Calculated properties

Within DFT-r2SCAN, Ge2KNa3Zn2 in Pm is found to have a volume of 25.1 Å³ per atom.